At the r²SCAN level, V6WGe (Amm2) shows a C_abs/V of a small sphere in water (400–700 nm) of 10 μm²/μm³ and a C_abs/V of a small sphere in water (700–1350 nm) of 3.8 μm²/μm³.
At the r²SCAN level, AuCu3-type UGe3 (Pm-3m) shows a C_abs/V of a small sphere in water (400–700 nm) of 11 μm²/μm³ and a C_abs/V of a small sphere in water (700–1350 nm) of 4.0 μm²/μm³.
According to r²SCAN, Ru6Th2C5 (P4/mbm, #127) has a C_abs/V of a small sphere in water (400–700 nm) of 12 μm²/μm³ and a C_abs/V of a small sphere in water (700–1350 nm) of 4.4 μm²/μm³.
At the r²SCAN level, InSr2Ba (Immm, #71) shows a C_abs/V of a small sphere in water (400–700 nm) of 41 μm²/μm³ and a C_abs/V of a small sphere in water (700–1350 nm) of 9.7 μm²/μm³.
According to r²SCAN, AuCuZr (I4mm, #107) has a C_abs/V of a small sphere in water (400–700 nm) of 14 μm²/μm³ and a C_abs/V of a small sphere in water (700–1350 nm) of 4.4 μm²/μm³.
According to r²SCAN, Ag4CaP2 (R-3m, #166) has a C_abs/V of a small sphere in water (400–700 nm) of 12 μm²/μm³ and a C_abs/V of a small sphere in water (700–1350 nm) of 1.6 μm²/μm³.
According to r²SCAN, Ba3Pt2Ag4 (C2/m) has a C_abs/V of a small sphere in water (400–700 nm) of 20 μm²/μm³ and a C_abs/V of a small sphere in water (700–1350 nm) of 7.2 μm²/μm³.
According to r2SCAN+rVV10, La6CP2Se3 (C2/m, #12) has a C_abs/V of a small sphere in water (400–700 nm) of 8.5 μm²/μm³ and a C_abs/V of a small sphere in water (700–1350 nm) of 15 μm²/μm³.
According to r²SCAN, Zn2Rh3Nb (P4/mmm, #123) has a C_abs/V of a small sphere in water (400–700 nm) of 11 μm²/μm³ and a C_abs/V of a small sphere in water (700–1350 nm) of 4.7 μm²/μm³.
At the r2SCAN+rVV10 level, SnIn2NiTe (P4/mmm, #123) shows a C_abs/V of a small sphere in water (400–700 nm) of 9.3 μm²/μm³ and a C_abs/V of a small sphere in water (700–1350 nm) of 3.0 μm²/μm³.
According to r²SCAN, YNi2Ge2 (I4/mmm) has a C_abs/V of a small sphere in water (400–700 nm) of 20 μm²/μm³ and a C_abs/V of a small sphere in water (700–1350 nm) of 8.8 μm²/μm³.
At the r²SCAN level, Ir2ScY (Cmmm, #65) shows a C_abs/V of a small sphere in water (400–700 nm) of 24 μm²/μm³ and a C_abs/V of a small sphere in water (700–1350 nm) of 3.9 μm²/μm³.
According to r²SCAN, Nb2TaSb (P42/mmc, #131) has a C_abs/V of a small sphere in water (400–700 nm) of 9.9 μm²/μm³ and a C_abs/V of a small sphere in water (700–1350 nm) of 3.7 μm²/μm³.
At the r²SCAN level, RhNb (Pmma, #51) shows a C_abs/V of a small sphere in water (400–700 nm) of 10 μm²/μm³ and a C_abs/V of a small sphere in water (700–1350 nm) of 3.9 μm²/μm³.
At the r²SCAN level, PtRhYCa (F-43m, #216) shows a C_abs/V of a small sphere in water (400–700 nm) of 32 μm²/μm³ and a C_abs/V of a small sphere in water (700–1350 nm) of 4.4 μm²/μm³.
At the r²SCAN level, LaMg2Rh2 (P4/mbm) shows a C_abs/V of a small sphere in water (400–700 nm) of 11 μm²/μm³ and a C_abs/V of a small sphere in water (700–1350 nm) of 5.7 μm²/μm³.
At the r2SCAN+rVV10 level, AuTe2F (Cm) shows a C_abs/V of a small sphere in water (400–700 nm) of 14 μm²/μm³ and a C_abs/V of a small sphere in water (700–1350 nm) of 2.8 μm²/μm³.
According to r²SCAN, Ni6HfGe4 (P-6m2, #187) has a C_abs/V of a small sphere in water (400–700 nm) of 14 μm²/μm³ and a C_abs/V of a small sphere in water (700–1350 nm) of 4.9 μm²/μm³.
According to r2SCAN+rVV10, La4Sb2O (I4/mmm, #139) has a C_abs/V of a small sphere in water (400–700 nm) of 17 μm²/μm³ and a C_abs/V of a small sphere in water (700–1350 nm) of 12 μm²/μm³.
According to r²SCAN, NiTa2B2 (Immm, #71) has a C_abs/V of a small sphere in water (400–700 nm) of 14 μm²/μm³ and a C_abs/V of a small sphere in water (700–1350 nm) of 5.5 μm²/μm³.
At the r²SCAN level, Al2PdZr (Pnma, #62) shows a C_abs/V of a small sphere in water (400–700 nm) of 14 μm²/μm³ and a C_abs/V of a small sphere in water (700–1350 nm) of 3.4 μm²/μm³.
According to r²SCAN, CuRh2Ba2 (Immm, #71) has a C_abs/V of a small sphere in water (400–700 nm) of 15 μm²/μm³ and a C_abs/V of a small sphere in water (700–1350 nm) of 5.3 μm²/μm³.
At the r²SCAN level, GaPd4Sc2Ca (R-3m, #166) shows a C_abs/V of a small sphere in water (400–700 nm) of 25 μm²/μm³ and a C_abs/V of a small sphere in water (700–1350 nm) of 7.5 μm²/μm³.
According to r²SCAN, Rh6SrSb3As (P-6m2, #187) has a C_abs/V of a small sphere in water (400–700 nm) of 14 μm²/μm³ and a C_abs/V of a small sphere in water (700–1350 nm) of 4.8 μm²/μm³.
According to r²SCAN, AgCu10La (Pmmm, #47) has a C_abs/V of a small sphere in water (400–700 nm) of 20 μm²/μm³ and a C_abs/V of a small sphere in water (700–1350 nm) of 4.0 μm²/μm³.
According to r²SCAN, SrIn2GeSi (P3m1) has a C_abs/V of a small sphere in water (400–700 nm) of 7.8 μm²/μm³ and a C_abs/V of a small sphere in water (700–1350 nm) of 1.4 μm²/μm³.
At the r²SCAN level, AlGa2Nb (I-4m2, #119) shows a C_abs/V of a small sphere in water (400–700 nm) of 5.7 μm²/μm³ and a C_abs/V of a small sphere in water (700–1350 nm) of 1.7 μm²/μm³.
According to r²SCAN, La5Zn2Sn5 (C2/m) has a C_abs/V of a small sphere in water (400–700 nm) of 15 μm²/μm³ and a C_abs/V of a small sphere in water (700–1350 nm) of 5.5 μm²/μm³.
According to r²SCAN, Nb3Ti3GeSi2 (P-62m, #189) has a C_abs/V of a small sphere in water (400–700 nm) of 14 μm²/μm³ and a C_abs/V of a small sphere in water (700–1350 nm) of 3.5 μm²/μm³.
According to r²SCAN, InPd8Ge2 (Immm, #71) has a C_abs/V of a small sphere in water (400–700 nm) of 19 μm²/μm³ and a C_abs/V of a small sphere in water (700–1350 nm) of 4.4 μm²/μm³.
At the r²SCAN level, TbOs2Si2 (I4/mmm) shows a C_abs/V of a small sphere in water (400–700 nm) of 18 μm²/μm³ and a C_abs/V of a small sphere in water (700–1350 nm) of 8.6 μm²/μm³.
According to r²SCAN, Zr2CBi (R3m, #160) has a C_abs/V of a small sphere in water (400–700 nm) of 16 μm²/μm³ and a C_abs/V of a small sphere in water (700–1350 nm) of 6.6 μm²/μm³.